Calculated properties

- HfS2, neutral Hf vacancy in a sheet, 36-atom cell: revPBE theoretical widest gap near the Fermi level 1.399 eV, theoretical gap between filled and empty levels 1.399 eV
- RuCuAl₂ in Cmmm, no. 65, neutral ruthenium antisite on the copper site (Ru(Cu)) (next to 8 Al, 3 Cu and 3 Ru), 32-atom cell: DFT-PBEsol density of states within about 0.4 eV of the Fermi level 0.303 states/eV per atom
- InS in P63/mmc, sheet, 1 layer: HSE06@PBE ionization energy 6.92 eV
- TiNbO4 in P21/c: DFT-PBE shortest distance between two atoms 2.000 Å
- TaNb3Ru4, (010) film, about 12 Å thick (on the ordered crystal's own axes): rev-vdW-DF2 work function 4.63 eV
- molybdomenite (lead selenite), 2D sheet, 1 layer: MACE-MPA-0 (machine-learned potential) (remark: doubtful: it includes the strain energy of another functional's geometry) energy of formation -1.10 eV/atom
- TiMo₂ReS₈ in Pmm2, no. 25: PBE+D3(BJ) volume 17.1 Å³/atom
- Ni2Cu3 in C2/m: DFT-r2SCAN volume 11.0 Å³/atom
- Ti₂Mo₂TeSe₇, 2D sheet: DFT-PBE (remark: doubtful) ionization energy 5.36 eV
- Hf₂CN in R3̄m, no. 166: DFT-r2SCAN density of states within about 0.4 eV of the Fermi level 0.218 states/eV per atom
- Ga₂InAsSb₂ in P3m1, no. 156, tellurium substitutional on antimony (Te(Sb)) (next to 1 Ga and 3 In), 1 in 8: DFT-r2SCAN (remark: doubtful: it includes the strain energy of another functional's geometry) substitution energy -0.09 eV
- In₃GaSe₃S in P3m1, no. 156, mercury substitutional on indium (Hg(In)) (site 2 of 3), 1 in 12: PBE+D3(BJ) substitution energy 1.20 eV
- alpha-cristobalite germanium dioxide(001) slab, 14.4 Å film: DFT-PBEsol surface energy 1.54 J/m2
- AlInN2 in P-4m2: PBE0 theoretical band gap 3.00 eV; vs measured: Al0.5In0.5N (alloy, wurtzite, P63mc): optical gap 2.56 eV (film, sputtered on sapphire, degenerate n-type 10^20-10^21 cm-3, Burstein-Moss shifted)
- In₂AlSb₃ in I4̄m2, no. 119: DFT-r2SCAN theoretical band gap 0.61 eV
- Ba₂Pb₂Zr₃NbO₁₂ in I4mm, no. 107: RPBE theoretical band gap 0.00 eV